DFT results

## monoclinic MgAlSiN3 (space group Cc, monoclinic)
r²SCAN results
r2SCAN high-frequency relative permittivity: 4.17